Calculated properties

β-Si3N4(0001) with 6.0 NH2 and 6.0 NH per nm², band of the N-H stretch of weakly hydrogen-bonded NH bonded to two Si (2 modes per cell) at the reacting site before the step Ru(chd)(CO)3 → Ru(chd)(CO)2* + CO (chd = 1,3-cyclohexadiene), 1.5 nm² cell by r2SCAN+rVV10 -> average length of the bonds undergoing the stretching vibration 1.021 Å, Cartesian force constant of the bonded pair projected onto the bond axis 38.1 eV/Å², H···N hydrogen bond distance 2.24 Å
clean m-HfO₂(-111), Si atom (bonded to 3 H and N; one of 2 alike) of intact adsorbed trisilylamine, surface concentration Γ = 0.76 nm⁻² by r2SCAN ΔSCF on r2SCAN+rVV10 geometries (remark: its lab check passed, but had no case like this; at best metastable, as a reacted form is lower) -> Si 2p3/2 core ionization energy (relative to the vacuum level of the surface with no adsorbate, calibrated using one experimental peak) 106.46 eV
HCO adsorbed on Rh(111) precovered with 1.9 acac per nm², 1.57 nm² cell, acac: acetylacetonate by optB88-vdW//rev-vdW-DF2 (remark: the same calculation in rev-vdW-DF2 missed its lab check on clean surfaces; an adsorbed state may be short-lived; the clean surface's cell may differ in width) -> coverage-induced change in adsorption energy from the clean surface (positive if weaker) 0.00 eV
wurtzite beryllium monoxide (P6₃mc), Nᵢ, defect charge -1, concentration 1e20 cm⁻³, carrier-phonon scattering not included by r2SCAN + T-matrix and Boltzmann transport (remark: this method missed its lab check on dopants that give free carriers; the defect's scattering is probably a little low) -> lattice thermal conductivity perpendicular to the c axis at 300 K 156 W/(m·K), κL ∥ c at 300 K 152 W/(m·K)
hafnium zirconate (HfZrO₄) (Pc), Vac_{O}-Ga_{Hf} associate, at an O site coordinated by 2 Hf and 1 Zr (mean distance 2.11 Å), magnetic moment 0 μB in charge state -1 and 1 μB in charge state -2 by HISS (remark: such values missed their lab check) -> energy released on relaxing charge state -1 from the equilibrium geometry of charge state -2 to its own 0.97 eV, Huang–Rhys factor for lattice relaxation after the charge-state change -2 → -1, evaluated in charge state -1 33, effective mode energy in charge state -1, one-dimensional -1/-2 configuration coordinate 24 meV, energy released on relaxing charge state -2 from the equilibrium geometry of charge state -1 to its own 0.95 eV, Huang–Rhys factor for lattice relaxation after the charge-state change -1 → -2, evaluated in charge state -2 39, effective mode energy in charge state -2, one-dimensional -1/-2 configuration coordinate 19 meV
breaking of the silicon–silicon bond in SiH₂(OH)-Si(SiH₃)₂GeH₃ (a molecular model of SiGe) by the HF₂⁻ ion in water, associative pathway, 3 additional explicit waters, etchant concentration 1 mol/L by ωB97M-V/C-PCM//B3LYP-D4 (remark: this method missed its lab check) -> ΔG of the first intermediate (adduct) vs. separated reactants at 25 °C 33.5 kJ/mol, Gibbs free energy change at 25 °C from the separated reactants to the second intermediate, with the bond broken and a new group bonded to the central atom 13.3 kJ/mol, TS3 free energy referenced to the free reactants (H transfer, 25 °C) 31.2 kJ/mol
carbon (C) (Fd-3m), Liᵢ, electrically neutral, paramagnetic with 1 unpaired e⁻ by r2SCAN -> on-site spring constant k_min of lithium in the most compliant direction 22.5 eV/Å², middle eigenvalue of the on-site force-constant matrix of Li 23.4 eV/Å², on-site force constant of Li along the stiffest direction 34.4 eV/Å²
an extra Ag atom in amorphous Ni50Zr50, relaxed from the largest voids, mean over sites by r2SCAN (remark: not checked against measurements; a learned potential made the glass) -> solution energy relative to bulk Ag 0.50 eV, solution energy at the saddle point of the lowest-barrier hop, relative to bulk Ag 1.77 eV
Al₃GaP₄ (P-43m), Nb_{Al}, chemically ordered alloy, elemental reservoirs (Δμi = 0 for all species) by HSE06 (remark: a hybrid suits this metal reservoir poorly; not checked against measurements) -> ΔHf (EF = E_VBM + Eg/2) 2.06 eV, favoured charge state with the Fermi energy at the middle of the band gap 0.00 e, ΔEf(q = +2) with the Fermi energy at the VBM 0.86 eV, ΔEf(q = +1) with the Fermi energy at the VBM 1.12 eV, ΔEf(q = 0) with the Fermi energy at the VBM 2.06 eV
wurtzite aluminium nitride (P6₃mc), W_{Al}, spin-polarized, total moment 0 μB at charge state +3 and 1 μB at charge state +2 by HSE06 -> triple donor level (3+/2+) above Ev 1.64 eV, triple donor level (3+/2+) below Ec 3.95 eV
NH₂ adsorption complex on clean Au(111), 0.86 intact molecules per nm² by vdW-DF2 (remark: the same calculation in r2SCAN+rVV10 missed its lab check; may include a relaxation of the slab itself; the real surface's reconstruction is left out) -> adsorption energy, negative when adsorption is favourable -1.71 eV
the reaction Ru(CH3)Cp(CO)2* + O* → Ru(CH2)Cp(CO)2* + OH* on Ru(0001) precovered with 10.1 O per nm², 1.59 nm² cell by rev-vdW-DF2 (remark: the barrier may be too high, as the path starts above the reactants' lowest state) -> breaking C-H bond distance at the TS 1.43 Å, forming H-O bond distance at the TS 1.26 Å, abs(ν_imag) at the TS, rigid slab 1474 cm^-1, net QTAIM charge on the adsorbate in the transition state -0.37 e, zero-point energy contribution to the forward activation barrier -0.17 eV
GaAlAs₂ in the P-4m2 structure with 6.25% substitution of Ga by Si (6.8×10²⁰ cm⁻³), ordered alloy, periodically repeated neutral dopants, lattice constants fixed at the undoped r2SCAN values, no SOC by HSE06 on r2SCAN geometries (remark: this method missed its lab check; the sampled k-points may miss some valleys) -> Fermi energy measured from the top of the valence band 2.153 eV, doping-induced increase in optical bandgap 0.286 eV, optical (conductivity) effective mass of electrons 0.329 m_e, bare free-carrier plasmon energy 1.69 eV
diamond cubic elemental silicon, N_{Si}-Al_{Si} associate, charge -1, Cs symmetry, local vibrational mode: the 2nd highest of 2 by RPBE at r2SCAN's lattice -> harmonic frequency calculated in the 64-atom host supercell with one k-point 603 cm^-1
(10-10) LaCl₃ surface, reaction LaI* + Cl* + HI(g) → LaI2* + HCl(g) at a top La atom (originally bonded to 8 Cl), surface area of 1.96 nm² per cell by RPBE//r2SCAN+rVV10 (remark: not checked against measurements) -> reaction energy of the ligand uptake step 0.05 eV
3C-carborundum, Mo_{Si}, 3C polytype, charge 0, spin 1, about Td symmetry, nucleus: Si with 4 C at 1.87 to 1.89 Å, 3.12 Å from the atom with the most spin, mean of 12 alike by HSE06 (remark: the isotropic part lacks core polarization) -> ²⁹Si principal hyperfine coupling constant (smallest in magnitude) -22.7 MHz, ²⁹Si A-tensor principal component of second-largest magnitude -22.7 MHz, ²⁹Si principal hyperfine coupling constant of largest magnitude -27.0 MHz
amorphous In-Ga-O with In:Ga = 2:1, O atom (bonded to 2 In and 2 Ga; 3.48 Å from the defect) at interstitial H (charge -1; as a hydroxyl; nearest metals In at 2.5 Å, In at 2.6 Å, In at 2.7 Å, Ga at 2.8 Å and Ga at 3.1 Å) by r2SCAN (remark: such values missed their lab check; a learned potential made the glass; metals trap two of the electrons, and in HSE06 such forms are almost never as stable as charge +1; includes a lasting rearrangement of the glass) -> ¹⁷O QCC (C_Q) 1.44 MHz, quadrupolar asymmetry parameter ηQ 0.35
the reaction SiH3N(CH3)2* → N(CH3)2* + SiH3* on Si-terminated MnP-type RhSi(011) (axes b < a < c) precovered with 3.8 PF3 per nm², 1.58 nm² cell by harmonic transition-state theory on RPBE//rev-vdW-DF2 (remark: the layer rearranges into a higher form than its reference, and a lower one may exist; an adsorbed state may be short-lived; it may split as it lands; the barrier may be far too high, as the path may not begin at the reactant's lowest pose; only an estimate, as no saddle converged; may be too fast, as any rise to the separated fragments isn't counted; the reactant is unbound in this method, so this means little) -> log10 of the forward rate constant in s⁻¹ at 200 °C 9.2, log10 of the forward rate constant in s⁻¹ at 300 °C 9.9, log10 of the forward rate constant in s⁻¹ at 400 °C 10.3
hydroxylated α-cristobalite SiO₂(101) (single silanols, 4.9 OH/nm²), band of the Si-O stretch of OH bonded to Si (one mode per cell) at the reacting site after the step O-H* + Hf(NEt2)4 → O-Hf(NEt2)3* + HNEt2, in-plane cell area of 1.6 nm² by rev-vdW-DF2 (remark: such values missed their lab check in r2SCAN+rVV10; the product may have lower forms) -> harmonic wavenumber 945 cm^-1
zinc-blende gallium monoarsenide, Vac_{Ga}-S_{As} associate, spin-polarized, total moment 2 μB at charge state 0 and 1 μB at charge state -1 by DD-r2SCAN (remark: the spin is unsure; such values missed their lab check) -> effective mode energy in charge state 0, one-dimensional 0/-1 configuration coordinate 11 meV, energy released on relaxing charge state -1 from the equilibrium geometry of charge state 0 to its own 0.16 eV, Huang–Rhys factor for lattice relaxation after the charge-state change 0 → -1, evaluated in charge state -1 13, effective mode energy in charge state -1, one-dimensional 0/-1 configuration coordinate 12 meV, FWHM at 0 K of the luminescence from electron capture by a centre of charge 0 0.11 eV
AlIr (Pm-3m), random distribution of Si on the Al sublattice, concentration 6% on the aluminum sublattice, 2.8 per 100 sites overall, frozen ions, orientationally averaged by PBEsol + Kubo-Greenwood (remark: the extrapolation to zero broadening is over 20% unsure; unreliable and perhaps mostly an artifact, as the method gives even the perfect crystal a sizable resistivity) -> ρ_res 5.0 μΩ cm, ρ_res/c (c = defect concentration) 1.8 μΩ cm per % of sites
HBr adsorbed on chlorinated α-Al2O3(0001), with 5.1 terminal Cl and 5.1 bridging OH per nm², coverage 0.73 per nm², intact by r2SCAN+rVV10 -> sum of the net atomic Bader charges over the adsorbate 0.01 e, ΔE_vac on adsorption -0.24 eV
HfO₂ + 12.5 at.% Gd (cation basis), orthorhombic Pbca, antipolar, with 3.12% of O sites empty to balance the dopant charge, epitaxially strained to the (001) plane of the polar phase at -2% biaxial strain, in its own lowest-energy orientation, single Hf₂₈Gd₄O₆₂ SQS by HSE06 on r2SCAN+rVV10 geometries (remark: not checked against measurements; 4f levels left out) -> HOMO offset relative to the polar Pca2_1 film, with levels aligned at the anions -0.14 eV, conduction band edge relative to that of the polar Pca21 film, with levels aligned at the anions -0.15 eV
reaction HCl* → Cl* + H* on Ru/Si-terminated CsCl-type RuSi(110) precovered with 8.2 Cl per nm², in-plane cell area 0.97 nm² by harmonic transition-state theory on optB88-vdW//rev-vdW-DF2 (remark: the same calculation in rev-vdW-DF2 missed its lab check on clean surfaces' barriers; the surface itself rearranges; the layer rearranges into a higher form than its reference, and a lower one may exist; the layer rearranges into a lower form than its reference; the layer has a lower arrangement that the search missed; the search may have missed a lower arrangement of the layer) -> base-10 logarithm of the per-site reverse rate constant in s⁻¹ at 300 °C and unit coverages 12.2
the aqueous cleavage of the Si-Si bond of SiH3-SiH3 (a cluster model of silicon) by water, 2 further explicit waters, in pure water, direct path with no adduct by DLPNO-CCSD(T)/CBS//B3LYP-D4 plus ωB97M-V/SMD solvation (remark: this method missed its lab check; the change with temperature is unreliable) -> common logarithm of the transition-state theory (TST) rate per bond per second in pure water at 80 °C -12.1, common logarithm of the transition-state theory (TST) rate per bond per second in pure water at 160 °C -8.9
bare (10-10) surface of wurtzite ZnO, reaction Si2Cl6 → SiCl3* + SiCl3* (dissociative adsorption; SiCl3 = trichlorosilyl), A = 1.34 nm² per surface cell by rev-vdW-DF2//r2SCAN+rVV10 (remark: r2SCAN+rVV10 missed its lab check on barriers) -> activation energy with respect to the adsorbed reactant 0.31 eV, saddle-point energy relative to the separated reactants -0.67 eV, ΔE‡_rev 1.88 eV, energetic span of the reaction path (largest rise from any state to a later one) 0.31 eV
gaseous 1,3-C4F6, name: hexafluoro-1,3-butadiene by G0W0@ωB97X-D3(BJ)//ωB97X-D3(BJ) (remark: not checked against measurements) -> EB of occupied level 17 (numbered from the HOMO, degenerate levels grouped) 39.0 eV, EB of occupied level 18 (numbered from the HOMO, degenerate levels grouped) 40.8 eV
cubic indium monophosphide (F-43m), Vac_{P}-Si_{In} associate, charge +1, spin 1/2, about Cs symmetry, nucleus: In with 4 P at 2.54 to 2.61 Å, 4.03 Å from the atom with the most spin, mean of 2 alike by HSE06 -> atomic spin population (Voronoi partitioning) 0.028 electrons, s contribution to the site's PAW-sphere spin magnetisation 0.007 electrons, l = 1 component of the spin population in the atom's PAW sphere 0.022 electrons, integrated d spin density inside the atomic PAW sphere 0.004 electrons
cubic yttrium(III) oxide, Bi_{Y}, charge -3, spin 1/2, on the Y site with 6 O at a mean 2.28 Å, about C1 symmetry, nucleus: O with 3 Y at 2.10 to 2.27 Å, 3.2 Å from the atom with the most spin by HSE06 (remark: this charge is never the stable one) -> ¹⁷O isotropic hyperfine coupling constant -10.2 MHz, axial component of the ¹⁷O hyperfine tensor, (A∥ − A_iso)/2 -4.13 MHz, ¹⁷O CQ -1.27 MHz, electric field gradient asymmetry parameter 0.67, atomic spin population (Voronoi partitioning) 0.039 electrons, s contribution to the site's PAW-sphere spin magnetisation 0.001 electrons
O vacancy in the near-interface region of SiO₂ on polar-face Al₀.₂₅Ga₀.₇₅N, 1.1 Å into the amorphous SiO2 from interface 2, the N face, (000-1), of Al0.25Ga0.75N against SiO2, total charge 0, reaction: Si-Si + a free H atom → Si• + H-Si, or a bridge of H by HISS + transition-state theory with a kT/h prefactor (remark: one path at one site in one model; not checked against measurements) -> log₁₀ of the forward reaction rate (s⁻¹) including zero-point energy at 125 °C 0.2, log₁₀ of the forward reaction rate (s⁻¹) including zero-point energy at 400 °C 5.6, log10 of the backward rate constant in s⁻¹, including ZPE correction, at 125 °C -11.2, log10 of the backward rate constant in s⁻¹, including ZPE correction, at 400 °C -1.1
silicon carbodiimide nitride (Si₂CN₄) (Aea2), Al_{C} by HSE06 (remark: the carriers may be the host's own; a charge may not be stable; the host's gap may be too narrow; not checked against measurements) -> transition level (1−/3−) above Ev 4.52 eV, transition level (1−/3−) below Ec 1.26 eV
an extra Ni atom in amorphous HfSiO4, Fermi level at mid-gap by PBEsol on r2SCAN geometries (remark: not checked against measurements; a learned potential made the glass) -> thermodynamically stable charge state 1 e